{"compound": "ZnInGaO4", "space_group": "No. 160", "system": "Li_Zn, ordered approximant, net defect charge -1 e, 1×10²⁶ defects/m³, e-ph scattering omitted", "method": "r2SCAN + T-matrix and Boltzmann transport", "remark": "this method missed its lab check on dopants that give free carriers; the defect's scattering is probably a little low; the real, disordered material conducts heat much less well", "mean phonon scattering rate at 0.5 THz due solely to defect-induced IFC changes [ns⁻¹]": 0.0017, "mean phonon scattering rate at 1 THz due solely to defect-induced IFC changes [ns⁻¹]": 0.035, "mean phonon scattering rate at 1.5 THz due solely to defect-induced IFC changes [ns⁻¹]": 0.22, "mean phonon scattering rate at 2 THz due solely to defect-induced IFC changes [ns⁻¹]": 1.2, "mean phonon scattering rate at 3 THz due solely to defect-induced IFC changes [ns⁻¹]": 17, "mean phonon scattering rate at 4 THz due solely to defect-induced IFC changes [ns⁻¹]": 43}
{"compound": "the reaction Sc(acac)3* → Sc(acac)2* + acac* on Al/Sc-terminated Al3Sc(111)", "system": "acac: acetylacetonate", "method": "harmonic transition-state theory on RPBE//rev-vdW-DF2", "remark": "DFT didn't follow the whole path", "log10(k_rev/s⁻¹) at 300 °C, per site at unit coverages": 11.6, "log10 of the reaction probability per incident gas molecule at 300 °C": -17.7}
{"compound": "(In, Nb)-codoped t-HfO2 (P42/nmc) with dopants on 12.5% and 12.5% of cation sites, respectively", "system": "zero pressure, one Hf24In4Nb4O64 SQS", "method": "DFT-PBEsol", "remark": "not checked against measurements; the tetragonal cell is distorted, and is tetragonal only on average", "calculated band-gap energy (counting any defect levels) [eV]": 3.22}
{"compound": "pristine (0001) facet of β-phase Si3N4", "system": "S atom (bonded to H and C, and to Si of the surface) of intact adsorbed EtSH, surface concentration Γ = 0.67 nm⁻²", "method": "HSE06 ΔSCF on r2SCAN+rVV10 geometries", "remark": "its lab check passed, but had no case like this; the surface is metastable, as it has a lower form; at best metastable, as a reacted form is lower", "S 2p3/2 XPS peak position on a binding-energy scale zeroed at the adsorbate-free surface's vacuum level and calibrated with one measured line [eV]": 170.37}
{"compound": "clean (110) facet of W", "system": "reaction HfCp(NMe2)3 → C11H22HfN3* + H* (by C-H scission; HfCp(NMe2)3 = (cyclopentadienyl)tris(dimethylamido)hafnium) at a full inhibitor layer of benzenethiol (bound by PhSH → C6H5* + S* + ½ H2; 2.0 per nm²), 1.48 nm² slab cell, gas phase at 10 Pa", "method": "transition-state theory on r2SCAN+rVV10", "remark": "not checked against measurements; a product has no bond to the surface, and might desorb; assumes that the H is carried off; with estimated vibrations", "log10 of the net turnover frequency in s⁻¹ at 150 °C, neglecting competing reactions": -1.2, "log10 of the net turnover frequency in s⁻¹ at 250 °C, neglecting competing reactions": -2.3, "log10 of the net turnover frequency in s⁻¹ at 350 °C, neglecting competing reactions": -3.1}
{"compound": "wurtzite Zn0.67Mg0.33O with Hf on 4.17% of the cation sites and compensating vacancies on 4.17% of the cation sites", "system": "stress-free, one quasi-random Zn28Mg16Hf2O48 cell, single domain", "method": "DFT (LDA)", "remark": "the same calculation in r2SCAN+rVV10 missed its lab check", "piezoelectric tensor component d33 [pm/V]": 36.0, "piezoelectric tensor component d31 [pm/V]": -13.6, "piezoelectric tensor component d15 [pm/V]": -8.9, "d33,f with in-plane substrate clamping, along c [pm/V]": 14.10}
{"compound": "amorphous oxide with a metal composition of In:Ga:Zn = 4:1:1", "system": "metal with a share of the trapped electrons at interstitial H (charge -1; with two electrons trapped on metals)", "method": "HSE06 ΔSCF on r2SCAN geometries", "remark": "not checked against measurements; a learned potential made the glass; without the cell's charged background, about 0.2 eV higher per unit of positive charge; some sites may ionize in a larger cell; some sites aren't minima in HSE06; most sites include a lasting rearrangement of the glass; most sites are probably less stable than at charge +1", "mean In 3d core-level binding-energy shift over 23 In sites (relative to the In mean in the defect-free film) [eV]": -0.40, "minimum In 3d core-level binding-energy shift over 23 In sites (relative to the In mean in the defect-free film) [eV]": -0.86, "highest indium 3d binding-energy shift among the 23 sites occupied by indium, with that element's mean in the defect-free film taken as zero [eV]": 0.16, "avg. ΔBE(In 3d) (4 sites bonded to 3 O, vs. mean In BE of the defect-free film) [eV]": -0.18, "avg. ΔBE(In 3d) (15 sites bonded to 4 O, vs. mean In BE of the defect-free film) [eV]": -0.45, "avg. ΔBE(In 3d) (4 sites bonded to 5 O, vs. mean In BE of the defect-free film) [eV]": -0.42}
{"compound": "a Si dangling bond (backed by one Ge, one O and one Si) near the interface of SiO2 on Si0.5Ge0.5(001) strained to Si", "system": "0.7 Å into the Si0.5Ge0.5 from interface 2", "method": "HISS", "remark": "one site in one model; one charge is only metastable; the same calculation in HSE06 failed its lab check on Si and SiC", "(0/-1) charge transition level above the VBM of Si0.5Ge0.5 [eV]": 1.21}
{"compound": "germanium impurity at the CSL Σ5 (310)[001] symmetric tilt boundary in fcc copper", "system": "one solute per 0.81 nm² of boundary area", "method": "RPBE", "remark": "only its sign in r2SCAN was checked against measurements", "Rice-Wang embrittlement energy per solute atom, signed negative for embrittlers and positive for cohesion enhancers, solute not redistributed after cleavage [eV]": -0.41}
{"compound": "amorphous InGaO_x (In/Ga = 1/1)", "system": "hydroxyl's H at interstitial H (charge +1)", "method": "LAK on r2SCAN geometries", "remark": "such values missed their lab check, which had only other elements; a learned potential made the glass; some sites include a lasting rearrangement of the glass", "size of the quadrupole coupling C_Q of ²H (mean over the 3 sites where its O is bonded to 3 In) [MHz]": 0.251, "mean abs(C_Q) for ²H over the 4 sites whose O is coordinated to 1 In + 1 Ga [MHz]": 0.183}
{"compound": "adlayer of Cp on Si-terminated ZrSi2(021) (axes c < a < b)", "system": "cell cross-section 0.92 nm^2", "method": "RPBE//rev-vdW-DF2", "remark": "not checked against measurements", "average formation energy per adsorbed species at 1.1 per square nanometre, relative to CH4 and H2 in the gas phase [eV]": 6.56, "average formation energy per adsorbed species at 2.2 per square nanometre, relative to CH4 and H2 in the gas phase [eV]": 6.76, "average formation energy per adsorbed species at 3.3 per square nanometre, relative to CH4 and H2 in the gas phase [eV]": 6.99, "average formation energy per adsorbed species at 4.4 per square nanometre, relative to CH4 and H2 in the gas phase [eV]": 7.30}
{"compound": "amorphous oxide with a metal composition of In:Ga:Zn = 3:2:1", "system": "O atom (bonded to 2 In and 2 Ga; 3.61 Å from the defect) at interstitial H (charge +1; as a hydroxyl; nearest metals Zn at 2.4 Å, Ga at 2.5 Å, In at 2.6 Å, In at 2.9 Å and Ga at 3.0 Å)", "method": "DFT (r2SCAN)", "remark": "such values missed their lab check; a learned potential made the glass", "¹⁷O C_Q [MHz]": -2.68, "electric field gradient asymmetry parameter": 0.75}
{"compound": "wurtzite Al0.75Sc0.25N in which Zn replaces 18.8% of the cations and 6.25% of the N sites are left vacant for charge compensation", "system": "zero stress, one Al27Sc12Zn9N45 special quasirandom structure (SQS), single-domain", "method": "DFT-PBEsol", "remark": "not checked against measurements", "piezoelectric coefficient e33 [C/m2]": 2.27, "piezoelectric coefficient e31 [C/m2]": -0.52, "piezoelectric coefficient e15 [C/m2]": -0.21, "piezoelectric modulus e31,f of a laterally clamped film [C/m2]": -1.97}
{"compound": "hydroxylated monoclinic ZrO2(-111) with terminal OH, bridging OH and H2O densities of 2.3, 2.3 and 2.3 nm⁻² respectively", "system": "band of the bend of OH bonded to two Zr (the higher in wavenumber of 2 such; 3 modes per cell), supercell cross-section 1.3 nm²", "method": "r2SCAN+rVV10", "remark": "not checked against measurements", "surface-normal component of the infrared intensity per cell [km/mol]": 12}
{"compound": "cubic SrTiO3", "system": "C_Ti", "method": "DD-RSH-CAM", "remark": "the carriers may be the host's own; a charge may not be stable", "charge-state transition level (4+/0) referenced to the VBM [eV]": 1.55, "charge-state transition level (4+/0) under the CBM [eV]": 2.72}
{"compound": "L12 Al3Zr(111) with a flat, clean surface", "system": "primitive surface cell", "method": "DFT (r2SCAN)", "remark": "not checked against measurements", "interband reflection probability of electrons": 0.23}
{"compound": "gaseous Rh(NO)", "system": "name: nitrosylrhodium", "method": "r2SCAN-D4//ωB97X-D3(BJ)", "remark": "not checked against measurements; the double hybrid and the other functionals disagree", "vertical ionization potential [eV]": 8.18}
{"compound": "Si(001) 2×1 surface without co-adsorbates", "system": "reaction B(C2H5)2* → BC2H5* + H* + C2H4(g) (β-hydride elimination; the group's β H atom goes to a surface Si atom that is two bonds from its site) at the two atoms of one dimer (Si-B(C2H5)2 and Si-H), periodic surface cell, 2.36 nm²", "method": "rev-vdW-DF2//r2SCAN+rVV10", "remark": "not checked against measurements; the path was followed in a higher electronic state; the saddle covers only part of the step", "activation energy E_a [eV]": 1.50, "reverse reaction barrier relative to the adsorbed product state [eV]": 0.59, "overall energy barrier including desorption (largest rise from any state to a later one) [eV]": 2.25}
{"compound": "amorphous SiO2 with 4.1 OH per nm²", "system": "tris(tert-butoxy)(hydroxy)silane adsorbed, 1.45 nm² cell", "method": "HSE06-D3(BJ)//r2SCAN+rVV10", "remark": "not checked against measurements; one patch of a glass that a learned potential made; the slab has a lower form", "energy change on adsorption of the intact molecule (negative if bound) [eV]": -1.63}
{"compound": "cleavage of the MoH(CO)2–CO bond in gas-phase MoH(CO)3", "method": "ωB97M-V//ωB97X-D3(BJ)", "remark": "not checked against measurements", "D_0 [eV]": 1.37}
{"compound": "(10-10) surface of AlN with one NH2 group bonded to each outermost aluminum and one hydrogen atom to each outermost nitrogen", "system": "band of the antisymmetric C-H stretch of CH3 bonded to N (mixed with the C-H stretch of CH3 bonded to N; the lower in wavenumber of 2 such; 5 modes per cell) at the reacting site after the step N-H* + Hf(NMe2)4 → N-Hf(NMe2)3* + HNMe2, supercell cross-section 0.9 nm²", "method": "DFT-PBEsol", "remark": "the product may have lower forms", "intensity-weighted mean harmonic frequency [cm^-1]": 2855}
{"compound": "clean (0001) facet of Ru", "system": "tricarbonyl(1,3-cyclohexadiene)ruthenium adsorbed on a full inhibitor layer of aniline (bound by aniline → C6H6N* + ½ H2; 1.9 per nm²), less one molecule per cell,, simulation cell cross-section 1.57 nm²", "method": "optB88-vdW//r2SCAN+rVV10", "remark": "not checked against measurements", "energy change on adsorption of the intact molecule (negative if bound) [eV]": -3.60}
{"compound": "amorphous SiC:H with a hydrogen content of 42 at.% (simulation cell Si40C44H60)", "system": "reaction Si-CH3 + H2 → Si-H + CH4 of one molecule with one Si-CH3 bond, at one 1.89 Å bond picked for a low transition state, with the attacked Si bonded to 3 C and 1 Si, and the leaving C to 3 H and 1 Si at angles of 107°, 107° and 119° to the bond", "method": "r2SCAN+rVV10", "remark": "the glass is a bond-switching model", "zero-point correction ΔE_ZPE for the intact molecule adjacent to the bond before reaction (vs. isolated molecule and pristine glass) [eV]": 0.13, "change in zero-point energy on reaction, from the free gas and the empty glass to the reacted glass and the free by-product [eV]": 0.16}
{"compound": "pair of neutral Ne and Pt atoms in vacuum", "system": "lowest electronic state found, relative to the separated-atom limit", "method": "scalar-relativistic r2SCAN", "remark": "not checked against measurements", "interaction energy ΔE_int at 0.6 Å [eV]": 636.5, "interaction energy ΔE_int at 0.7 Å [eV]": 368.4, "interaction energy ΔE_int at 0.8 Å [eV]": 223.0}
{"compound": "amorphous oxide with a metal composition of In:Ga:Zn = 2:1:1", "system": "hydroxyl's O at interstitial H (charge +1)", "method": "HSE06 ΔSCF on r2SCAN geometries", "remark": "a learned potential made the glass; some sites aren't minima in HSE06; some sites include a lasting rearrangement of the glass", "dispersion (1 s.d.) of oxygen 1s core-level shifts among 27 sites [eV]": 0.36}
{"compound": "W2N", "space_group": "I41/amd", "system": "Ta migration by the vacancy mechanism, on W's site, paired with a vacancy of W", "method": "DFT (r2SCAN)", "remark": "not checked against measurements; may be off by 1 eV or more, as the host rearranges round the W vacancy; the host's order may not be its lowest; the ideal crystal is unstable in this method", "binding energy of the solute–vacancy pair (positive values mean binding) [eV]": 0.73}
{"compound": "dissociative attachment of a free electron to SiH2FI (gas phase, products SiH2F⁻ and I)", "method": "PBE0-D3(BJ)//ωB97X-D3(BJ)", "remark": "not checked against measurements", "0 K thermochemical threshold energy [eV]": 1.88}
{"compound": "initially clean wurtzite-structure ZnO(10-10) after S-for-O substitution at 8.9 nm⁻²", "system": "1.34 nm^2 surface supercell", "method": "rev-vdW-DF2//r2SCAN+rVV10", "remark": "a rebuilt layer, which a real surface needn't reach", "vacuum level offset between the modified and unmodified surfaces (modified minus unmodified), referenced to the bulk-like region of the slab [eV]": 0.56}
{"compound": "wurtzite GaN", "space_group": "P63mc", "system": "B on Ga's site, neutral, 1e20 defects/cm³", "method": "HSE06 (partly with r2SCAN force constants) + T-matrix and Boltzmann transport", "remark": "the same calculation in r2SCAN missed its lab check; from a small supercell, whose images affect the defect strongly", "average phonon-defect scattering rate at 1 THz due to the mass difference only [ns⁻¹]": 0.029, "average phonon-defect scattering rate at 1.5 THz due to the mass difference only [ns⁻¹]": 0.14, "average phonon-defect scattering rate at 2 THz due to the mass difference only [ns⁻¹]": 0.43, "average phonon-defect scattering rate at 3 THz due to the mass difference only [ns⁻¹]": 2.0, "average phonon-defect scattering rate at 4 THz due to the mass difference only [ns⁻¹]": 6.1, "average phonon-defect scattering rate at 6 THz due to the mass difference only [ns⁻¹]": 41}
{"compound": "aqueous cleavage of the Si-O bond of Si(OH)3-OAl(OH)3⁻ (a cluster model of a silicate of Al) by water", "system": "extra explicit H2O: 3, medium: pure water, mechanism: associative", "method": "ωB97M-V/SMD//B3LYP-D4", "remark": "this method missed its lab check; the change with temperature is unreliable; the metal has fewer neighbors than in many solids, so may react far more easily than its film; the metal may hold too few waters; forms with a further bridge, which can be much lower, were left out", "Gibbs free energy barrier at 80 °C (largest rise from the reactants or any preceding minimum) [kJ/mol]": 121.1, "log10 of the reaction rate per bond in 1/s from the Eyring equation for pure water at 80 °C": -5.0, "Gibbs free energy barrier at 160 °C (largest rise from the reactants or any preceding minimum) [kJ/mol]": 138.0, "log10 of the reaction rate per bond in 1/s from the Eyring equation for pure water at 160 °C": -3.7}
{"compound": "pair of neutral N and Sb atoms in vacuum", "system": "lowest electronic state found, relative to the separated-atom limit", "method": "scalar-relativistic LDA", "remark": "not checked against measurements", "interaction energy ΔE_int at 1.6 Å [eV]": -3.888, "interaction energy ΔE_int at 1.8 Å [eV]": -5.195}
{"compound": "the reaction Mo(CH2CHCH2)Cp(CO)2* → Mo(CH2CHCH2)(CO)2* + (Cp)* on Mo(110) precovered with 1.7 (Cp) per nm²", "system": "1.75 nm² cell", "method": "rev-vdW-DF2", "remark": "this method missed its lab check on clean surfaces' barriers; an adsorbed state may be short-lived; a lower path may have been missed; only an estimate, as no saddle converged; DFT didn't follow the whole path", "forward barrier E_a,fwd, referenced to the adsorbed reactant [eV]": 2.62}